Simulation summary

| Formula | Symmetry | System | Theory | Remark | Result |
|---|---|---|---|---|---|
| 4H-silicon carbide | - | magnesium replacing silicon paired with the hydrogen interstitial, Si(k) site, total magnetization 1 μ_B (q = 0) and 0 μ_B (q = -1) | HISS | such barriers missed their lab check, and real ones can be far lower | Marcus capture barrier (hole capture at charge -1) 0.11 eV |
| bixbyite indium oxide | Ia-3, #206 | zinc replacing indium paired with the hydrogen interstitial, 6-fold O-coordinated In site, mean distance 2.19 Å, total magnetic moment 1 μB for q = +1 and 0 μB for q = 0, metastable configuration for q = +1 | DD-r2SCAN | the carrier changes its orbital on the way; the host also self-traps holes; such barriers missed their lab check, and real ones can be far lower | Marcus capture barrier (hole capture at charge 0) 0.01 eV |
| silicon | - | gallium substitutional paired with the iron interstitial, net magnetization 4 μB (q = +1), 3 μB (q = 0) | r2SCAN | the carrier changes its orbital on the way; such barriers missed their lab check, and real ones can be far lower | Marcus capture barrier (electron capture at charge +1) 1.83 eV; classical capture barrier from the configuration-coordinate curves (hole capture at charge 0) 0.01 eV; Marcus capture barrier (hole capture at charge 0) 0.01 eV |
| monoclinic ZrO2 | P21/c | C on O's site, on the O site with 4 Zr neighbours at a mean 2.21 Å, net spin 1 μB at charge -1 and 0 μB at charge -2 | HSE06 | one charge is never the lowest (negative U); the host also self-traps holes; such barriers missed their lab check, and real ones can be far lower | Marcus capture barrier (hole capture at charge -2) 0.92 eV |
| β-silicon nitride | - | boron replacing silicon paired with carbon replacing silicon, net magnetization 1 μB (q = 0), 0 μB (q = -1), metastable geometry for q = -1 | HISS | the pair isn't bound at some charges; such barriers missed their lab check, and real ones can be far lower | Marcus capture barrier (hole capture at charge -1) 0.35 eV |
| beta-gallium oxide | C2/m, #12 | carbon replacing oxygen paired with the hydrogen interstitial, 3-fold Ga-coordinated O site, mean distance 1.91 Å, total magnetic moment 0 μB for q = +1 and 1 μB for q = 0, metastable configuration for q = +1 | r2SCAN | a lower electronic state was found; one charge is never the lowest (negative U); one vibration describes it poorly; from an extrapolated curve; such barriers missed their lab check, and real ones can be far lower | Marcus capture barrier (electron capture at charge +1) 0.16 eV |
| anatase titanium dioxide | - | nickel replacing titanium, net magnetization 2 μB (q = +2), 1 μB (q = +1) | r2SCAN | the same atoms are lower as another defect; one charge would lose its carrier to a band; other motions may carry the capture; the carrier moves to other atoms on the way, and a lower barrier may exist; from an extrapolated curve; such barriers missed their lab check, and real ones can be far lower | Marcus capture barrier (electron capture at charge +2) 1.02 eV |
| cadmium telluride | - | antimony replacing cadmium, net magnetization 0 μB (q = +1), 1 μB (q = 0) | DD-r2SCAN | one vibration describes it poorly; from an extrapolated curve; such barriers missed their lab check, and real ones can be far lower | Marcus capture barrier (electron capture at charge +1) 0.05 eV |
| magnesium oxide | - | gold replacing magnesium, net magnetization 2 μB (q = +1), 1 μB (q = 0) | HSE06 | the spin is unsure; the carrier changes its orbital on the way; such barriers missed their lab check, and real ones can be far lower | Marcus capture barrier (electron capture at charge +1) 1.54 eV; classical capture barrier from the configuration-coordinate curves (hole capture at charge 0) 0.32 eV; Marcus capture barrier (hole capture at charge 0) 0.24 eV |